When the reaction Ru(CH2CHCHCH)(PhEt)* → Ru(PhEt)* + CH2CHCHCH* on Ru(10-15) (PhEt: ethylbenzene) is calculated with r2SCAN+rVV10//rev-vdW-DF2 (remark: this method puts whole depositions too far uphill), the reaction energy with each species adsorbed separately is -0.11 eV.

We ran RPBE//rev-vdW-DF2 on the reaction Ti(CH3CH(CH3)O)2* → Ti(CH3CH(CH3)O)* + CH3CH(CH3)O* on N/Ti-terminated TiN(100) (remark: this method puts whole depositions too far uphill) and found that its reaction energy with each species adsorbed separately is 1.57 eV.

When the reaction Si-O + H2O → Si-OH + H-O of one molecule with one Si-O bond in a-SiO₂ (normal density, bond-switching model) (scission of a representative 1.61 Å bond, with 4 O around the attacked silicon and 2 Si subtending 166° at the leaving oxygen) is calculated with rev-vdW-DF2 on r2SCAN+rVV10 geometries (remark: the same calculation in r2SCAN+rVV10 missed its lab check on reaction energies; the glass is a bond-switching model; other bonds change too; the attacked bond doesn't fully break), the ΔE_rxn (vs. free molecule + empty glass, negative = favourable) is 0.40 eV.

When the loss of one H atom from adsorbed NHNH to the Rh(211) surface, leaving NHN* and H* is calculated with optB88-vdW//rev-vdW-DF2 (remark: not checked against measurements), the reaction energy with each species adsorbed separately is -0.26 eV.

We ran r2SCAN+rVV10//rev-vdW-DF2 on the reaction MoO2Cl2* → MoOCl2* + O* on Mo(110) precovered with 6.2 O per nm² (1.12 nm² cell) (remark: this method puts whole depositions too far uphill; the layer rearranges into a higher form than its reference, and a lower one may exist; an adsorbed state may be short-lived; it may split as it lands) and found that its reaction energy with each species adsorbed separately is 0.04 eV.

When the reaction HCl* → Cl* + H* on Si-terminated tetragonal MoSi2(112) precovered with 3.2 Cl per nm² (in-plane cell area 1.24 nm²) is calculated with RPBE//rev-vdW-DF2 (remark: not checked against measurements), the reaction energy with each species adsorbed separately is -1.14 eV.

We ran rev-vdW-DF2 on the dissociation step *CHCHCCHC → *CHCCHC + *CH on the (0001) facet of Co (remark: not checked against measurements) and found that its reaction energy with each species adsorbed separately is 0.11 eV.

When the ligand transfer F* + AlCl(CH3)2 → Cl* + AlF(CH3)2, which hands Cl to a top Hf atom (originally bonded to 5 F and 3 O; already with 1 Cl in place of as many F) on fluorine-terminated m-HfO₂(1̄11) with a F surface density of 18.3 nm⁻² (surface area of 1.31 nm² per cell) is calculated with RPBE//r2SCAN+rVV10 (remark: not checked against measurements; the ligand ends on another atom; the starting surface has a lower form; the surface is metastable, as it has a lower form), the reaction energy from the separated reactants to the separated products is 0.24 eV and the reaction energy of the product desorption step is -0.53 eV.

When the reaction HfCl4 → HfCl3* + Cl* at a full inhibitor layer of butyl(dimethylamino)dimethylsilane (bound by SiMe2(nBu)(NMe2) → SiC8H20N* + ½ H2; 2.0 per nm²), less one molecule per cell, on pristine W(110) (A = 1.48 nm² per cell) is calculated with rev-vdW-DF2//r2SCAN+rVV10 (remark: not checked against measurements), the ΔE_rxn (separated reactants → adsorbed products) is -2.24 eV.